- α-PtO2 (P-3m1), electrons: HSE06 with spin–orbit coupling largest ratio of power factor to scattering time at 300 K 26 ×10¹⁰ W/(m K² s), largest ratio of power factor to scattering time at 600 K 71 ×10¹⁰ W/(m K² s), largest ratio of power factor to scattering time at 900 K 110 ×10¹⁰ W/(m K² s)
- trigonal CuI (copper iodide) (P-3m1), p-type carriers: r2SCAN with spin–orbit coupling largest ratio of power factor to scattering time at 300 K 3.8 ×10¹⁰ W/(m K² s), largest ratio of power factor to scattering time at 600 K 16 ×10¹⁰ W/(m K² s), largest ratio of power factor to scattering time at 900 K 31 ×10¹⁰ W/(m K² s)
- Y3GaS6 (Cmc21), holes: HSE06 with spin–orbit coupling largest ratio of power factor to scattering time at 300 K 10 ×10¹⁰ W/(m K² s), largest ratio of power factor to scattering time at 600 K 28 ×10¹⁰ W/(m K² s), largest ratio of power factor to scattering time at 900 K 41 ×10¹⁰ W/(m K² s)
- tetragonal Sr3SnSe4 (strontium tin selenide) (P4/mmm), p-type carriers: r2SCAN with spin–orbit coupling (remark: The undoped crystal's own electrons and holes change the coefficient by 10 μV/K or more up to 10¹⁸ per cm³ at 900 K, and the second set's often at heavier doping and lower temperature too. Those values hang on the gap, and on giving electrons and holes the same relaxation time. r2SCAN usually makes a gap too narrow. HSE06 gives these bands a gap of 0.96 eV) maximum S²σ/τ at 900 K for abs(S) ≥ 100 μV/K 22 ×10¹⁰ W/(m K² s)
- cubic Ge3Sb4O12 (I-43d), electron transport: r2SCAN with spin–orbit coupling largest ratio of power factor to scattering time at 300 K 20 ×10¹⁰ W/(m K² s), largest ratio of power factor to scattering time at 600 K 29 ×10¹⁰ W/(m K² s), largest ratio of power factor to scattering time at 900 K 31 ×10¹⁰ W/(m K² s)
- C4H5ON2I (P-1), electrons: HSE06 with spin–orbit coupling largest ratio of power factor to scattering time at 300 K 14 ×10¹⁰ W/(m K² s), largest ratio of power factor to scattering time at 600 K 25 ×10¹⁰ W/(m K² s), largest ratio of power factor to scattering time at 900 K 31 ×10¹⁰ W/(m K² s)
- B2 TiOs, electron transport: HSE06 with spin–orbit coupling largest ratio of power factor to scattering time at 300 K 0.062 ×10¹⁰ W/(m K² s), largest ratio of power factor to scattering time at 600 K 0.11 ×10¹⁰ W/(m K² s), largest ratio of power factor to scattering time at 900 K 0.21 ×10¹⁰ W/(m K² s)
- hexagonal BaCa2Y6O12 (barium calcium yttrium oxide) (P-6), electron transport: HSE06 with spin–orbit coupling largest ratio of power factor to scattering time at 300 K 11 ×10¹⁰ W/(m K² s), largest ratio of power factor to scattering time at 600 K 19 ×10¹⁰ W/(m K² s), largest ratio of power factor to scattering time at 900 K 25 ×10¹⁰ W/(m K² s)
- kesterite Cu2ZnSnSe4, electron transport: r2SCAN with spin–orbit coupling (remark: The undoped crystal's own electrons and holes change the coefficient by 10 μV/K or more up to 10¹⁸ per cm³ at 300 K, up to 10¹⁹ at 600 K and up to 10¹⁹ at 900 K, and the second set's often at heavier doping and lower temperature too. Those values hang on the gap, and on giving electrons and holes the same relaxation time. r2SCAN usually makes a gap too narrow. HSE06 gives these bands a gap of 0.75 eV) maximum S²σ/τ at 300 K for abs(S) ≥ 100 μV/K 0.44 ×10¹⁰ W/(m K² s), maximum S²σ/τ at 600 K for abs(S) ≥ 100 μV/K 12 ×10¹⁰ W/(m K² s)
- Ca2ZnPN (P21/m), electrons: r2SCAN with spin–orbit coupling (remark: The undoped crystal's own electrons and holes change the coefficient by 10 μV/K or more up to 10¹⁸ per cm³ at 900 K, and the second set's often at heavier doping and lower temperature too. Those values hang on the gap, and on giving electrons and holes the same relaxation time. r2SCAN usually makes a gap too narrow. HSE06 gives these bands a gap of 1.69 eV) largest ratio of power factor to scattering time at 300 K 19 ×10¹⁰ W/(m K² s), largest ratio of power factor to scattering time at 600 K 40 ×10¹⁰ W/(m K² s), largest ratio of power factor to scattering time at 900 K 54 ×10¹⁰ W/(m K² s)
- orthorhombic ScNbIr2Sb2 (scandium niobium iridium antimonide) (Pmn21), electron transport: r2SCAN with spin–orbit coupling (remark: The undoped crystal's own electrons and holes change the coefficient by 10 μV/K or more up to 10¹⁸ per cm³ at 600 K and up to 10¹⁹ at 900 K, and the second set's often at heavier doping and lower temperature too. Those values hang on the gap, and on giving electrons and holes the same relaxation time. HSE06 gives these bands a gap of 0.94 eV) largest ratio of power factor to scattering time at 300 K 6.7 ×10¹⁰ W/(m K² s), largest ratio of power factor to scattering time at 600 K 18 ×10¹⁰ W/(m K² s), largest ratio of power factor to scattering time at 900 K 29 ×10¹⁰ W/(m K² s)
- In2S3 (R-3c), electrons: r2SCAN with spin–orbit coupling largest ratio of power factor to scattering time at 300 K 1.3 ×10¹⁰ W/(m K² s), largest ratio of power factor to scattering time at 600 K 3.5 ×10¹⁰ W/(m K² s), largest ratio of power factor to scattering time at 900 K 6.3 ×10¹⁰ W/(m K² s)